Computed values

1. trigonal ZrHfSiO₆ (P3m1), at the lattice parameters of HfZrTiO₆: GW (G₀W₀@PBE) calculated electronic band gap 3.77 eV
2. rhombohedral TiScO₃ (R3̄c): DFT (PBEsol) calculated electronic band gap 0.00 eV